First-principles data

| formula | case | method | remark | E_TS relative to the gas-phase reactant [eV] |
|---|---|---|---|---|
| *SiH₄ → *SiH₃ + *H on Mo(110) predosed with fluorine to 7.1 atoms nm⁻² | A = 1.12 nm² | RPBE//rev-vdW-DF2 | the layer rearranges into a higher form than its reference, and a lower one may exist | -0.76 |